crystal & symmetry & system & functional & remark & result \\
\hline
CsRu2As2 & I4/mmm & neutral Ru interstitial, 25-atom cell, from the pure elements & DFT (r2SCAN) & - & formation enthalpy 3.1 eV \\
Al$_{3}$Ag$_{2}$Sr & P6/mmm & - & DFT (r2SCAN) & - & lattice parameter along the a axis 5.627 Å; length of lattice vector c 4.414 Å \\
Zn$_{8}$S$_{5}$Se$_{3}$ & Pmm2 & - & hybrid DFT (HSE06) & - & calculated width of the largest electronic gap close to E$_{F}$ 2.631 eV; calculated gap between the highest occupied and lowest unoccupied levels 2.631 eV \\
ZnLiRbTeS & C222$_{1}$ & - & MACE-MPA-0 (machine-learned potential) & - & V/N 27 Å³/atom \\
Al$_{7}$Ag$_{2}$Y$_{3}$ & C2/m & Pb on the Al site (6-fold site), 1 in every 21 substituted & DFT (PBEsol) & - & substitution energy E$_{sub}$ 1.1 eV \\
AlNb & P4/nmm & - & SevenNet-l3i5 (machine-learned potential) & - & c$_{44}$ 59.36 GPa; ν$_{H}$ 0.362; v$_{L}$ (polycrystal) 5.604 km/s; aggregate shear-wave velocity V$_{S}$ 2.605 km/s; Debye temperature from elastic wave velocities 338.6 K \\
In$_{3}$AsSb$_{2}$ (010) & Cmc2$_{1}$ & 9.3 Å thick film & WC & - & work function Φ 4.3 eV \\
AlSiP3 & Pnma & (001) surface, 9.1 Å film & DFT (r2SCAN) & - & ionization potential 5.4 eV \\
NiRh$_{5}$Ta$_{2}$ & Pbam & - & DFT (r2SCAN) & - & lattice parameter along the a axis 5.412 Å; lattice constant b 10.80 Å; length of lattice vector c 3.850 Å \\
B2 ScAg & Pm-3m & (110) surface, 12.0 Å film & DFT (r2SCAN) & - & work function Φ 3.7 eV \\
AlZn$_{2}$Y$_{4}$Mg (10$\bar{1}$0) & R$\bar{3}$m & 4.4 Å thick film & DFT (r2SCAN) & - & work function Φ 3.3 eV \\
TlCsTe (11$\bar{2}$0) & P3m1 & 7.5 Å thick film & DFT (LDA) & doubtful: it includes the strain energy of another functional's geometry & surface energy 0.3 J m⁻² \\
Al$_{2}$CuYb & C2/m & Sc on the Yb site (20-fold site), 1 in every 9 substituted & DFT (r2SCAN) & - & substitution energy E$_{sub}$ 0.3 eV \\
GeSi$_{5}$ & C222 & neutral H at an interstitial site, supercell of 48 atoms, under silicon-rich conditions & DFT (PBEsol) & doubtful: it relaxed to a cell whose proportions differ from the given one's by over 8% & formation enthalpy 1.4 eV \\
TiZrN & C2/m & - & PET-OMat-S (machine-learned potential) & - & ΔH$_{f}$ -1.3 eV atom⁻¹ \\
cubic BaZrO3 & Pm-3m & Ir substituting for Zr, 1 in 8 & DFT (r2SCAN) & - & lattice parameter along the a axis 4.181 Å; mean dopant–neighbour distance over the 6 closest atoms 2.044 Å; ΔV$_{atom}$/V$_{atom}$ -1.719 % \\
Ge$_{2}$Bi$_{2}$Te$_{5}$ & R3m & Sb on the Ge site (site 2 of 2), 1 in every 8 substituted & DFT (r2SCAN) & doubtful: it includes the strain energy of another functional's geometry & substitution energy E$_{sub}$ 0.4 eV \\
Sn$_{2}$NiCu$_{2}$Au (100) & C2/m & 6.5 Å thick film & vdW-DF2 & doubtful & density of electronic states g(E) within roughly 0.2 eV on either side of the Fermi level 0.602 states/eV per atom \\
ZnCd$_{4}$S$_{4}$Se (11$\bar{2}$0) & R3m & 4.1 Å thick film & DFT (PBEsol) & - & ionization potential 5.9 eV \\
Pt$_{2}$Pd$_{2}$WMo & Pmm2 & - & rSCAN & doubtful: it includes the strain energy of another functional's geometry & ΔH$_{f}$ -0.2 eV atom⁻¹ \\
Co$_{2}$BaF$_{6}$ (11$\bar{2}$0) & P$\bar{3}$1m & 5.3 Å thick film & HISS & - & ionization potential 8.1 eV \\
AuSnInSe3 & Cmcm & (010) surface, 13.9 Å film & DFT (PBEsol) & - & ionization potential 5.0 eV \\
Zn$_{5}$PtLa$_{6}$ (100) & Cmmm & 7.8 Å thick film & DFT (PBEsol) & - & density of electronic states g(E) within roughly 0.2 eV on either side of the Fermi level 0.928 states/eV per atom \\
InGa5S6 & P3m1 & Cd substituting for In, 1 in 4 & r2SCAN+D3(BJ)-ATM & - & substitution energy E$_{sub}$ 1.4 eV \\
Ag$_{2}$YSi$_{2}$ & I4/mmm & neutral N at an interstitial site, 25-atom supercell & optB88-vdW & - & density of electronic states g(E) within roughly 0.4 eV on either side of the Fermi level 0.249 states/eV per atom \\
BiSc$_{3}$Te$_{2}$ & Immm & - & vdW-DF3-opt2 & - & V/N 25 Å³/atom \\
Fe$_{2}$CrV & F$\bar{4}$3m & - & DFT (PBEsol) & - & V/N 11 Å³/atom \\
Cu$_{3}$Ag$_{4}$Pt & Pmmm & - & DFT (r2SCAN) & - & density of electronic states g(E) within roughly 0.4 eV on either side of the Fermi level 0.260 states/eV per atom \\
CrRu5 & Cm & (010) surface, 6.7 Å film & DFT (r2SCAN) & doubtful & magnetic moment 0.0 μB per atom \\
Cu$_{3}$Pd$_{13}$ & Amm2 & neutral C at an interstitial site, supercell of 32 atoms, under palladium-rich conditions & PET-OMAD-S (machine-learned potential) & - & formation enthalpy 0.7 eV \\
PdPtMg$_{3}$ & - & thin film exposing the (001) face, film thickness ca. 9 Å, Miller indices {110} referred to the underlying tetragonal lattice & HSE12s & - & density of electronic states g(E) within roughly 0.2 eV on either side of the Fermi level 0.312 states/eV per atom \\
Zn$_{3}$CaGe$_{2}$ (100) & C2/m & 14.4 Å thick film & hybrid DFT (HSE06) & - & work function Φ 4.2 eV \\